Simulation summary

amorphous In2O3-SnO2-Al2O3-ZnO (molar ratio 37.3:41.8:11.9:9)
functional: r2SCAN+rVV10
remark: a learned potential made the glass
κ_min (Cahill-Pohl, 300 K): 0.93 W m-1 K-1
Cahill–Pohl κ_min in the high-temperature limit: 1.0 W m-1 K-1
longitudinal acoustic (LA) sound velocity v_LA: 5.04 km/s
shear sound velocity: 2.61 km/s